Within HSEsol, Ca3ZnAl3In2 (space group P-62m) is found to have a calculated band gap of 0.00 eV. AlB2N3 (space group P3m1) (pressure: 1.5 GPa) was studied in r2SCAN0, where its calculated band gap equals 5.52 eV. Within AM05, ScRhZn4 (space group F-43m) is found to have a calculated band gap of 0.45 eV. Within WC, lead monoxide (space group P213) (in the SnO lattice) is found to have a calculated band gap of 1.94 eV. Measurements on unstrained PbO (phase not stated) find a band gap of 2.8 eV.